{"formula": "adsorbate-free W(110)", "case": "Mg atom (bonded to 2 C, and to 4 W of the surface) of intact adsorbed MgCp2, θ = 0.88 nm⁻²", "xc": "r2SCAN+rVV10", "remark": "partly dissociated, with a bond stretched by over 18%", "bond distance R(Mg–C) [Å]": 2.25, "distance from Mg to the nearest surface W atom [Å]": 2.79, "longest adsorbate–surface Mg–W bond [Å]": 3.00, "z coordinate relative to the highest non-hydrogen atom of the slab without adsorbate [Å]": 2.2}